DFT results

crystal; symmetry; theory; mean Bader basin volume (Cu) [Å³]; mean Bader basin volume (Zn) [Å³]; mean Bader basin volume (Ga) [Å³]
monoclinic GaZn3Cu2; C2/m, No. 12; r²SCAN; 13.1; 13.4; 15.1